| Formula | Symmetry | Case | Theory | Remark | Result |
|---|---|---|---|---|---|
| Mg_Ga-H complex near the a-HfO<sub>2</sub>/a-InGa<sub>3</sub>Zn<sub>2</sub>O<sub>8</sub> interface | - | 2.9 Å into the amorphous InGa3Zn2O8 from interface 1 | r2SCAN | one site in one model; a metastable level in HSE06; the same calculation in HSE06 missed its lab check | transition level above valence band of amorphous InGa3Zn2O8 (+1/0) 0.30 eV |
| electron-induced fragmentation of a free Re(OH) molecule into a singly charged rhenium cation, neutral OH and 2 outgoing electrons | - | - | PBE0-D3(BJ)//ωB97X-D3(BJ) | not checked against measurements; includes a large, rough spin-orbit shift | thermochemical threshold energy at 0 K 11.10 eV |
| Cl<sub>2</sub> on NH<sub>2</sub>/H-terminated Si(100)-(2×1), one of each per dimer, with the NH<sub>2</sub> groups all on one side of the dimer row | - | coverage 0.85 per nm², intact | r2SCAN+rVV10 | at best metastable, as a reacted form is lower in r2SCAN+rVV10 | deformation energy of the surface 0.12 eV; deformation energy of the adsorbate 0.23 eV; interaction energy of the deformed adsorbate and surface -1.01 eV; nonlocal dispersion term of the adsorption energy -0.15 eV; zero-point energy change on adsorption 0.02 eV; highest harmonic wavenumber of the adsorbate 340 cm-1 |
| clean (110) surface of tungsten | - | reaction Ta(NMe2)5 → Ta(NMe2)4* + NMe2* (Ta(NMe2)5 = pentakis(dimethylamido)tantalum) at a full inhibitor layer of butanethiol (bound by BuSH → C4H9* + S* + ½ H2; 2.7 per nm²), less one molecule per cell,, 1.48 nm² cell, gas at 10 Pa | transition-state theory on r2SCAN+rVV10 | not checked against measurements; a product has no bond to the surface, and might desorb; from a constrained structure, not a true saddle; the inhibitors move aside, over an unknown barrier; with estimated vibrations | log10 of the reverse rate constant in s⁻¹ (250 °C) 5.8 |
| Si dangling bond (backed by two Si and one O) with added F near the interface of HfO2/SiO2 on Si(001) | - | 0.5 Å into the Si from interface 4, the lower (001) face of Si against SiO2 | r2SCAN | one site in one model; the site was built around H, so may be tight; a lower structure may be missing; not checked against measurements | binding energy (positive if bound) relative to interstitial F 6.5 Å into the Si (Fermi level at the VBM of Si) 3.11 eV; binding energy (positive if bound) relative to interstitial F 6.5 Å into the Si (Fermi level at mid-gap of Si) 3.49 eV; binding energy (positive if bound) relative to interstitial F 6.5 Å into the Si (Fermi level at the CBM of Si) 3.59 eV |
| gas-phase addition of HCl to MoO<sub>2</sub>I<sub>2</sub> to form MoO(OH)ClI<sub>2</sub> | - | - | transition-state theory with Eckart tunneling on CCSD(T)//ωB97X-D3(BJ) | not checked against measurements; part of the path wasn't followed, so the barrier may be higher; may be far slower at low pressure; its basis overbinds saddles with such heavy atoms, so the barrier is probably too low | log10 of the rate constant in cm³ molecule⁻¹ s⁻¹ (100 °C, high-pressure limit) -22.4; log10 of the rate constant in cm³ molecule⁻¹ s⁻¹ (200 °C, high-pressure limit) -20.6; log10 of the rate constant in cm³ molecule⁻¹ s⁻¹ (300 °C, high-pressure limit) -19.3; log10 of the rate constant in cm³ molecule⁻¹ s⁻¹ (400 °C, high-pressure limit) -18.4 |
| Q³ α-cristobalite SiO<sub>2</sub>(101) surface (4.9 SiOH nm⁻²) | - | band of the symmetric Si-O stretch of O bonded to C and Si (mixed with the motion of the slab's own bonds; the lower in wavenumber of 2 such; one mode per cell) at the reacting site after the step O-H* + SiPh(OMe)3 → O-SiPh(OMe)2* + MeOH, 1.6 nm² cell | r2SCAN+rVV10 | not checked against measurements; the product may have lower forms; less sure, as it couples to atoms that were held | infrared intensity (per cell, field normal to the surface) 0.2 km/mol |
| gaseous AsCl3 | - | name: arsenic trichloride | binary-encounter-Bethe (BEB) theory on Hartree-Fock orbitals with an ωB97M-V threshold | not checked against measurements | peak total electron-impact ionization cross section 12.3 Å²; electron energy at the peak of the ionization cross section 69 eV |
| Ge in place of one Rh atom 4.3 Å below the Rh(111) surface | - | - | BEEF-vdW on rescaled rev-vdW-DF2 geometries | the same calculation in rev-vdW-DF2 missed its lab check on pure metals | substitution energy (Ge taken from solid Ge, Rh returned to solid Rh) -0.62 eV |
| diamond-cubic Ge | Fd-3m | O<sub>Ge</sub> defect, in its lowest form at each charge | DD-r2SCAN | - | transition level above valence band (-1/-2) 0.55 eV; pressure coefficient of the transition level's height above the valence band (-1/-2) 19 meV/GPa; pressure coefficient of the transition level's depth below the conduction band (-1/-2) 30 meV/GPa |
| Si-O bond cleavage in Si(OH)<sub>3</sub>-OH by HF in aqueous solution | - | 2 further explicit waters, etchant at 1 mol/L, associative path | DLPNO-CCSD(T)/CBS//B3LYP-D4 plus ωB97M-V/SMD solvation | this method missed its lab check; the change with temperature is unreliable | log10 of the Eyring rate per bond in s⁻¹ (80 °C, 1 mol/L of etchant) 0.1 |
| SiBrCl<sub>3</sub>_ad → SiCl<sub>3</sub>_ad + Br_ad on TiSi<sub>2</sub>(021) (C49 phase, Si termination, axes b > c > a) | - | - | rev-vdW-DF2 | not checked against measurements | reaction energy (each species adsorbed separately) -1.34 eV |
| Sb substituting for one Ru atom 2.3 Å beneath the stepped Ru(10-15) surface | - | - | rev-vdW-DF2 | - | height of Sb above the clean surface's top atoms -2.29 Å; displacement of Sb from the lattice site 0.03 Å; distance from Sb to the nearest Ru 2.64 Å; Bader charge of Sb 0.58 e; largest displacement of a host atom 0.16 Å |
| gas-phase reaction SiCl3(OtBu) → SiCl3(OH) + Me2C=CH2 | - | - | r2SCAN-D4//PBE0-D3(BJ) | not checked against measurements | reaction enthalpy at 298 K 66.5 kJ/mol |
| near-interfacial oxygen vacancy in the SiO<sub>2</sub>/Si(110) system | - | 3.5 Å into the amorphous SiO2 from interface 1, at a site bonded to 2 Si | TASK | one site in one model; not converged with the cell's size; the same calculation in HSE06 missed its lab check | effective correlation energy U (charge +1) -1.08 eV |
| gas-phase reaction Rh(iPr-amd)(C2H4)2 → Rh(C2H4)2 + iPr-amd | - | iPr-amd: N,N'-diisopropylacetamidinato | a collision-limit estimate on r2SCAN-D4//PBE0-D3(BJ) | not checked against measurements | log10 of an upper bound on the high-pressure rate constant in s⁻¹ (200 °C) -13.0; log10 of an upper bound on the high-pressure rate constant in s⁻¹ (300 °C) -7.0; log10 of an upper bound on the high-pressure rate constant in s⁻¹ (400 °C) -2.9 |